formula & symmetry & case & functional & remark & VBM depth below vacuum [eV] \\
\hline
rhombohedral barium bismuthate(10$\bar{1}$0) surface & - & 7.1-Å-thick slab & HSE06 & doubtful: this k-mesh is coarse for a metal & 5.7 \\
AuBa$_2$Sb(110) surface & Fm$\bar{3}$m, No. 225 & 8.6-Å-thick slab & PBEsol & - & 3.2 \\
vacancy-ordered double perovskite Cs2TeBr6 & Fm-3m & (111) surface, 18.8 Å film & OFR2 & - & 5.9 \\
Ba$_2$CN$_2$I$_2$(010) surface & C2/m, No. 12 & 9.5-Å-thick slab & vdW-DF2 & - & 5.2 \\
SrLaAsS & R3m & (11-20) surface, 4.3 Å film & r2SCAN & - & 3.9 \\
ScAgTe2O8 & Cmmm & (010) surface, 7.1 Å film & HSE06 & - & 6.7 \\
Al$_2$InSb$_3$(010) surface & Imm2, No. 44 & 20.0-Å-thick slab & PBEsol & - & 4.7 \\
PbCuAsO$_4$(001) surface & P$\bar{1}$, No. 2 & 15.0-Å-thick slab & HISS+SOC & - & 7.8 \\
MgHg2Zn2Se5 & I-4m2 & (100) surface, 6.2 Å film & r2SCAN & - & 5.6 \\
RhLiRb$_2$H$_6$(11$\bar{2}$0) surface & P$\bar{3}$m1, No. 164 & 8.9-Å-thick slab & PBEsol & - & 4.4 \\
In$_4$Se$_3$S & - & In-site Ga (site 1 of 4) in a sheet, doped with 6.25% gallium & HSEsol+SOC & doubtful & 6.5 \\
stannite CdAg$_2$GeSe$_4$(100) surface & I$\bar{4}$2m, No. 121 & 14.7-Å-thick slab & LDA & - & 5.9 \\
GaAl2As3 & Cmc21 & (010) surface, 10.4 Å film & HLE17 & - & 6.5 \\
CdLiI$_3$ & C2/m, No. 12 & 2D slab, 1-layer & rev-vdW-DF2 & - & 6.6 \\
AuCa$_2$O$_2$Br(11$\bar{2}$0) surface & R$\bar{3}$m, No. 166 & 7.5-Å-thick slab & r²SCAN+D4 & - & 4.4 \\
Sn$_4$TiSe$_{10}$ & C2/m, No. 12 & 2D slab, 1-layer & r2SCAN & - & 6.0 \\
antimony(III) telluride & P$\bar{3}$m1, No. 164 & 2D slab, 3 ML & HSE06+D3 & - & 4.9 \\
PbCs$_2$Cl$_2$At$_2$(100) surface & I4/mmm, No. 139 & 14.1-Å-thick slab & r2SCAN & - & 5.2 \\
Sr2MgBi2 & Cmc21 & (100) surface, 9.7 Å film & r2SCAN & - & 3.8 \\
AgPbSeF & P4/nmm & (101) surface, 11.2 Å film & r²SCAN+SOC & - & 5.2 \\
barium nickelate(11$\bar{2}$0) surface & P6$_3$mc, No. 186 & 8.4-Å-thick slab & HSE12 & - & 6.8 \\
MgLuAlO4 & R3m & (11-20) surface, 6.7 Å film & optB88-vdW & - & 5.7 \\
EuLiO$_2$(100) surface & Pnma, No. 62 & 11.3-Å-thick slab & r2SCAN & - & 4.6 \\
perovskite GaYO$_3$(100) surface & - & 5.5-Å-thick slab & r2SCAN & - & 6.0 \\